Calculated properties

formula  case  functional  remark  result
SiF3CH3(a) → CH3(a) + SiF3(a) on the molybdenum (110) surface  -  r²SCAN+rVV10//rev-vdW-DF2  the same calculation in rev-vdW-DF2 missed its lab check; the saddle is mainly another motion than the bond's breaking  E_TS − E_IS, with the adsorbed reactant as initial state 0.33 eV; E_TS − E(gas-phase reactant) -0.12 eV
the reaction H2O* → OH* + H* on Ru(0001) precovered with 1.9 (EtCp) per nm²  1.59 nm² cell  optB88-vdW//rev-vdW-DF2  the same calculation in rev-vdW-DF2 missed its lab check on clean surfaces' barriers  E_TS − E_IS, with the adsorbed reactant as initial state 0.62 eV; E_a of the reverse step, with the products adsorbed apart as the reference 1.16 eV
C6* (chain) → CCCC* + C2* on Rh(211)  chain-C6: a chain of bare carbon atoms  r²SCAN+rVV10//rev-vdW-DF2  the same calculation in rev-vdW-DF2 missed its lab check; the slab's lower magnetic state isn't used  E_TS − E_IS, with the adsorbed reactant as initial state 0.96 eV
Al(CH3)F2(ads) → AlF2(ads) + CH3(ads) on γ-TiAl(110) with Al termination  -  rev-vdW-DF2  this method missed its lab check; only an estimate, as no saddle converged  E_TS − E_IS, with the adsorbed reactant as initial state 0.80 eV; E_TS − E(gas-phase reactant) -1.09 eV
reaction CoO(iPr-amd)* → CoO* + iPr-amd* on Co(0001)  iPr-amd: N,N'-diisopropylacetamidinate  RPBE//rev-vdW-DF2  -  E_TS − E_IS, with the adsorbed reactant as initial state 1.11 eV
dissociation of adsorbed SiCH3 into adsorbed CH3 and an adsorbed Si atom on Si-terminated TaSi2(10-12)  -  optB88-vdW//rev-vdW-DF2  the same calculation in rev-vdW-DF2 missed its lab check  E_TS − E_IS, with the adsorbed reactant as initial state 1.59 eV
elementary step SiH3F* → SiH2F* + H* on Si-terminated MoSi2(10-11) (hexagonal phase)  -  RPBE//rev-vdW-DF2  the saddle is mainly another motion than the bond's breaking; the reactant is unbound in this method, so this means little  E_TS − E_IS, with the adsorbed reactant as initial state 0.33 eV
elementary step Rh(C2H4)Cl2* → RhCl2* + C2H4* on RhAl(110) with mixed Al/Rh termination  -  r²SCAN+rVV10//rev-vdW-DF2  the same calculation in rev-vdW-DF2 missed its lab check; DFT didn't follow the whole path  E_TS − E_IS, with the adsorbed reactant as initial state 0.59 eV
CF2C(O)CC(CF3)O(a) → CF3C(O)CCO(a) + CF2(a) on the iridium (211) surface  -  RPBE//rev-vdW-DF2  -  E_TS − E_IS, with the adsorbed reactant as initial state 0.50 eV
ring-opening of surface-bound cyclo[CCCHCHCH] into CCHCHCHC* on the aluminum/cobalt-terminated (110) facet of CoAl  -  RPBE//rev-vdW-DF2  -  E_TS − E_IS, with the adsorbed reactant as initial state 0.55 eV